DFT results

Within r2SCAN, the asymmetric Σ3 [1-10] tilt grain boundary with (11 11 -1)/(115) boundary planes in fcc Rh (remark: this method missed its lab check; may include another fault beside the boundary) is found to have a grain boundary energy of 0.951 J/m² and a Vxs/A of 0.17 Å.

The reaction Mo(CO)6 → MoC6O6(NH2)* (in which the surface's Si-N bond parts, with what it took from the surface in brackets) at a full inhibitor layer of HCOOH (bound by HCOOH + NH2* → CHO2* + NH3; 4.3 per nm²), less one molecule per cell, on amorphous Si₃N₄ surface with 4.3 NH₂ nm⁻² and 4.3 NH nm⁻² (A = 1.16 nm² per cell) was studied in HSE06-D3(BJ)//r²SCAN+rVV10 (remark: not checked against measurements; an unconfirmed saddle; its edge-sharing tetrahedra may be unusually reactive; one patch of a glass that a learned potential made; the slab has a lower form), where its apparent activation energy relative to the separated reactants equals 0.56 eV, its activation energy from the adsorbed state equals 1.25 eV and its transition-state energy difference between the inhibited and uninhibited surfaces (inhibited − uninhibited, each at its best site) equals -0.32 eV.

Within TASK, a C dangling bond (backed by three Si) with added NH2 near the interface of SiO2 on the polar faces of 4H-SiC (in the 4H-SiC, 0.9 Å away from interface 2 with SiO₂, C face (000-1)) (remark: one site in one model; shallow levels aren't counted; a lower structure may be missing) is found to have a favored charge state with the Fermi energy at the 4H-SiC VBM of 1 e and a stable charge q for a Fermi energy at the 4H-SiC conduction-band edge of 0.00 e.

Within r²SCAN+rVV10, the band of the antisymmetric Hf-O stretch of O bonded to two Hf (mixed with the skeletal bend at Hf bonded to seven O; one mode per cell) at the reacting site after the step O-H* + Hf(OMe)4 → O-Hf(OMe)3* + MeOH on HfO₂(-111) (monoclinic, hydroxylated, terminal OH 2.3/nm², bridging OH 2.3/nm²) (in-plane cell area of 1.3 nm²) (remark: such values missed their lab check in r2SCAN+rVV10; the product may have lower forms) is found to have a harmonic frequency of 700 cm⁻¹.

Li adatom on free-standing monolayer 2H-MoSe₂ was studied in rev-vdW-DF2 (remark: depends on the cell's size; not checked against measurements), where its binding energy of the free neutral atom to the sheet (positive if bound) equals 1.49 eV.

Within DD-RSH-CAM, a Ru interstitial in B3 aluminium phosphide (remark: a lower state may be missing; this method missed its lab check) is found to have a most positive stable charge of 2 e and a lowest stable defect charge state of 0.00 e.

Within r2SCAN, interstitial chlorine atom at a pure-edge Lomer dislocation in Si (elemental silicon) (Fd-3m, No. 227) (Burgers vector 1/2⟨110⟩, line along ⟨110⟩, glide plane (001), core structure: 5/7 ring, one defect per 15.4 Å of line) (remark: not checked against measurements; the crystal between the cell's cores is strongly sheared) is found to have a +1/0 charge-state transition energy in the bulk crystal, away from the dislocation, referenced to the bulk valence band edge of 0.74 eV.

Within HSE06-D3(BJ)//r²SCAN+rVV10 with a CCSD(T) cluster correction, the etch step (*O)3Zr(OH) + HCl(g) → (*O)3ZrCl + H2O(g) (HCl replacing OH; Zr in place of the reacting Si atom) on single-silanol-terminated (101) surface of α-cristobalite SiO₂ with a hydroxyl density of 4.9 nm⁻² (simulation cell of 1.63 nm²) (remark: not checked against measurements) is found to have a reaction energy from separated reactants to separated products of -0.42 eV, an energy of the adsorbed products relative to the separated reactants of -0.99 eV and an E_des of the gaseous product of 0.57 eV.

the gas-phase protolysis WH2Cp2 + N2H4 → WH2(NH2NH)Cp + CpH was studied in PW6B95-D3(BJ)//ωB97X-D3(BJ) (remark: the same calculation in ωB97M-V missed its lab check on transition metals' reaction enthalpies), where its enthalpy of reaction at 298 K equals 140.1 kJ/mol.

the dissociation of adsorbed SiHF₃ into adsorbed SiHF₂ and F on Mo(111) was studied in optB88-vdW//rev-vdW-DF2 (remark: the same calculation in rev-vdW-DF2 missed its lab check; it probably has a faster way to split; the saddle is mainly another motion than the bond's breaking), where its activation energy (Ea) relative to the adsorbed reactant state equals 0.17 eV and its transition-state energy relative to the gas-phase reactant equals -0.22 eV.

an O vacancy near the interface of amorphous Al2O3 on amorphous InGaZn4O7 (2.2 Å into the amorphous InGaZn4O7 from interface 1) was studied in TASK (remark: one site in one model; the glass itself may hold the carrier; a lower structure may be missing; the same calculation in HSE06 missed its lab check), where its trap energy ET − EV for the +2/0 transition, with respect to the a-InGaZn₄O₇ valence band equals 0.90 eV.

Within PBE0-D3(BJ) on r²SCAN+rVV10 geometries, the reaction Si-N + NH3 → Si-NH2 + H-N of one molecule with one Si-N bond in Hf₂Si₂O₅N₂ with an amorphous structure (attack at Si bearing 2 O and 2 N, one 1.69 Å bond chosen as representative, leaving N attached to 3 Si with its other bonds 120° and 151° from it) (remark: a learned potential made the glass) is found to have a calculated Eg (Γ point, unreacted cell without the molecule) of 4.85 eV and a calculated Γ-point band gap of the supercell in the pre-reaction complex of 4.86 eV.